Formula & Space group & Case & Method & Result & experiment \\
\hline
La4Ni2InB6 & R-3m & gap: HSE06, wavelength: 248, period: 100, width: 30, height: 150 & PBEsol, with independent particles & index of refraction of the film at 248 nm 1.77; k (film, λ = 248 nm) 2.38 & - \\
Hg2CdTe2S & I-4m2, No. 119 & - & r2SCAN+rVV10 & shear modulus μ 12 GPa; E-modulus 33 GPa & - \\
Ba3Ga3TaSi2O14 & P321 & - & DD-RSH-CAM with spin-orbit coupling & calculated difference between the lowest direct and fundamental band gaps (E_dir − Eg) in DD-RSH-CAM 0.12 eV & - \\
Ho2Mn2C3 & C2/m & - & DFT (r2SCAN) & mass density 8.59 g/cm³; energy relative to the most stable decomposition products 25 meV atom⁻¹; D(EF) 0.35 per eV per atom & - \\
LaMoO4 & P21/c, No. 14 & - & r2SCAN+rVV10 & E_f -2.88 eV/atom & - \\
ThPd4 & P4/m & - & DFT (r2SCAN) & cell volume per atom 17.7 Å^3/atom & - \\
ZrPd6Cu & P4/mmm, No. 123 & - & DFT (r2SCAN) & intermediate-to-maximum principal plasma frequency ratio 1; planar-surface αs 41 %; visible light transmittance of a film 200 nm thick 0.00 %; plasmonic FOM (−Re ε/Im ε) at 555 nm 0.00; reflectance at 555 nm 57 %; ΔR between polarizations at 555 nm 4 points & - \\
zinc-blende GaP & F-43m & carriers: holes & PBEsol, with the gap widened to HSE06's & optical dielectric constant ε∞ with the gap opened to match HSE06 9.4; static dielectric constant with the band gap corrected to the HSE06 value 11.5 & - \\
ScInO3 & P63cm, No. 185 & temperature: 300, mass of: In, mass: 69.7 & Boltzmann equation in r2SCAN, with In's mass set to 69.7 & orientation-averaged phonon thermal conductivity at 300 K from the Boltzmann transport equation using r²SCAN and a modified mass for one element 2.69 W/mK; phonon thermal conductivity κph in the highest-κ direction at 300 K, from the Boltzmann equation with r2SCAN and a modified mass for one element 3.71 W/mK; lowest directional κL at 300 K (r2SCAN, phonon BTE, mass of one element altered) 2.18 W/mK; κL,max/κL,min at 300 K (r²SCAN, BTE, mass of one element modified) 1.70; κ_lat (avg., isotopically pure, 300 K, r2SCAN-BTE, mass of one element modified) 2.70 W/mK; average frequency-normalised phonon broadening at 300 K from Boltzmann transport in r2SCAN with a modified mass for one element 5.00 % & - \\
SrRh5As2 & Immm & - & DFT (r2SCAN) & total magnetic moment per atom 0.00 μ_B/atom & - \\
NdZnBi2 & P4/nmm & - & r2SCAN+rVV10, with independent particles & k (film, λ = 193 nm) 2.02; index of refraction of the film at 193 nm 0.93 & - \\
La2MgMnO6 & R-3 & - & r2SCAN+U & E_f -3.20 eV/atom & - \\
Pd3Te2 & Cmcm & - & DFT (r2SCAN) & width of the photon-energy range with indefinite permittivity 0.00 eV; CIELAB chroma C*ab 14; lightness L* 81; colour coordinate a* 2; color coordinate b* 14; lowest of the three principal plasma energies 3.50 eV & - \\
K6MgTe4 & P63mc, No. 186 & - & DFT (r2SCAN) & r2SCAN-calculated ε_inf 3.70 & - \\
La2Dy3Pt4 & P21/c & - & DFT (r2SCAN) & intraband plasma energy at the r2SCAN level 2.14 eV; r2SCAN square-wire resistivity ρ (w = 8 nm, T = 300 K) 151.2 μΩ cm; ρph(77 K) from Ziman's formula with r2SCAN 35.81 μΩ cm; Drude relaxation time at 300 K (r2SCAN) 6.6 fs; phonon-limited (1/ρ)(dρ/dT) at T = 300 K from r2SCAN 0.341 % per K; resistivity anisotropy ρ_max/ρ_min 1.76 & - \\
Zn2WO4 & Imm2 & - & DFT (r2SCAN) & total magnetic moment per atom 0.00 μ_B/atom & - \\
In2S3 & R-3c, No. 167 & - & DFT (r2SCAN) & lattice thermal conductivity along the most conductive direction at 300 K (BTE, r2SCAN) 4.45 W/mK & - \\
Ca7Bi3O2 & Cmmm & (010) surface & r2SCAN+rVV10 & surface energy σ 0.30 J/m^2 & - \\
V5Se4 & I4/m, No. 87 & no spin & DFT (r2SCAN) & mass density 6.20 g/cm³; cohesive energy 4.45 eV/atom; D(EF) 0.452 per eV per atom & - \\
Ti4CdC3 & P63/mmc, No. 194 & - & DFT (r2SCAN) & E_f -0.83 eV/atom & - \\
Cu3(AsO4)2 & P-1, No. 2 & - & r2SCAN+U & mass density 5.08 g/cm³; energy relative to the most stable decomposition products -18 meV atom⁻¹ & Cu3(AsO4)2 (lammerite, P21/c): density 5.263 g/cm³ (X-ray density from cell) \\
La2IrO6 & P21/c & (10-2) surface & DFT (r2SCAN) & valence band maximum below the vacuum level 6.06 eV & - \\
NbPt6Ga & P4/mmm, No. 123 & - & r2SCAN with the coupling to phonons & γ (r2SCAN) 4.46 mJ/(mol K²) & - \\
Cs2SnTe2Se & C2/m, No. 12 & - & DFT (r2SCAN) & r2SCAN-calculated ε_inf 4.47 & - \\